{"compound": "Cd2SrSb2(10-12) surface", "space_group": "P-3m1", "system": "Sb-terminated, with Cd beneath, from the bulk band edges", "method": "r²SCAN+rVV10", "electron affinity (EA) [eV]": 3.97}
{"compound": "BiScTeO6", "space_group": "P-31c", "system": "(0001) surface, ending in half a plane of Bi over 3 O, from the bulk band edges", "method": "hybrid DFT (HSE06)", "electron affinity (EA) [eV]": 2.59}
{"compound": "Ba4RbSb3O(112) surface", "space_group": "I4/mcm", "system": "terminated by half a plane of Rb2O2, with Ba beneath, from the bulk band edges", "method": "r²SCAN+rVV10", "electron affinity (EA) [eV]": 1.17}
{"compound": "C9H6CoN6O2", "space_group": "C2/m", "system": "(40-1) surface, ending in N (out of C2H4N) over 3 N (out of C2N3), 2 C (out of C2N3), H2N, N, 2 O, C, C2H4 (out of C2H4N) and 2 C, from the bulk band edges", "method": "hybrid DFT (HSE06)", "electron affinity (EA) [eV]": 3.60}
{"compound": "RuFeSr2O6(20-1) surface", "space_group": "C2/m", "system": "terminated by half a plane of Fe, with SrO2 beneath, from the bulk band edges", "method": "r²SCAN+U", "electron affinity (EA) [eV]": 2.85}
{"compound": "GdFeO3-type RhBiO3(010) surface", "system": "terminated by half a plane of BiO, with O beneath, from the bulk band edges", "method": "hybrid DFT (HSE06)", "electron affinity (EA) [eV]": 3.11}
{"compound": "Ti2ZnSrO6(001) surface", "space_group": "C2/c", "system": "terminated by half a plane of O, with half a plane of O, Ti, O, SrZn, O, Ti, 2 O, 2 O and Ti beneath, from the bulk band edges", "method": "hybrid DFT (HSE06)", "electron affinity (EA) [eV]": 2.18}
{"compound": "calcite CaCO3(10-14) surface", "system": "O-terminated, with CaCO beneath, from the bulk band edges", "method": "DFT (r2SCAN)", "electron affinity (EA) [eV]": 0.73}